Simulation summary

With r2SCAN+U, we obtain for LiAc3Fe2O9 (space group P-3m1, trigonal) a mean Bader charge (Li) of 0.90 e, a mean Bader charge (Fe) of 1.91 e, a mean Bader charge (Ac) of 2.30 e and a mean Bader charge (O) of -1.29 e.
Calculations on La2Ni3SnGe4 (space group P-4m2, tetragonal) with DFT-r2SCAN yield a mean Bader charge (La) of 1.49 e, a mean Bader charge (Ni) of -0.42 e, a mean Bader charge (Sn) of 0.09 e and a mean Bader charge (Ge) of -0.46 e.
Calculations on Li5CrCl8 (space group Cmmm, orthorhombic) with r2SCAN+U yield a mean Bader charge (Li) of 0.91 e, a mean Bader charge (Cr) of 1.66 e and a mean Bader charge (Cl) of -0.78 e.
Calculations on YTaPd2Sn2 (space group Pmn2_1, orthorhombic) with DFT-r2SCAN yield a mean Bader charge (Y) of 1.70 e, a mean Bader charge (Ta) of 1.37 e, a mean Bader charge (Pd) of -1.36 e and a mean Bader charge (Sn) of -0.17 e.
With DFT-r2SCAN, we obtain for LaZrSn (space group P4/nmm) a mean Bader charge (La) of 1.28 e, a mean Bader charge (Zr) of 0.67 e and a mean Bader charge (Sn) of -1.95 e.
With DFT-r2SCAN, we obtain for BaCu3In3 (space group Pmmn, orthorhombic) a mean Bader charge (Ba) of 1.19 e, a mean Bader charge (Cu) of -0.42 e and a mean Bader charge (In) of 0.02 e.
With r2SCAN+rVV10, we obtain for C10H10N12NiO2 (space group P2_1/c, monoclinic) a mean Bader charge (Ni) of 1.30 e, a mean Bader charge (C) of 0.67 e, a mean Bader charge (O) of -1.25 e, a mean Bader charge (N) of -0.73 e and a mean Bader charge (H) of 0.32 e.
With DFT-r2SCAN, we obtain for CaGa2Al (space group Cmcm, orthorhombic) a mean Bader charge (Ca) of 1.32 e, a mean Bader charge (Ga) of -0.96 e and a mean Bader charge (Al) of 0.60 e.
Calculations on MgSb2S4 (space group C2/m, monoclinic) with r2SCAN+rVV10 yield a mean Bader charge (Mg) of 1.70 e, a mean Bader charge (Sb) of 1.28 e and a mean Bader charge (S) of -1.06 e.
Calculations on FrRbAg2Po2 (space group P-3m1, trigonal) with r2SCAN+rVV10 yield a mean Bader charge (Fr) of 0.74 e, a mean Bader charge (Rb) of 0.77 e, a mean Bader charge (Ag) of -0.07 e and a mean Bader charge (Po) of -0.68 e.
Calculations on MnNi2Ga2 (space group P-3m1, trigonal) with DFT-r2SCAN yield a mean Bader charge (Mn) of 0.69 e, a mean Bader charge (Ni) of -0.58 e and a mean Bader charge (Ga) of 0.24 e.
Calculations on MnRh2Pt (space group P4/mmm) with DFT-r2SCAN yield a mean Bader charge (Mn) of 1.00 e, a mean Bader charge (Rh) of -0.18 e and a mean Bader charge (Pt) of -0.63 e.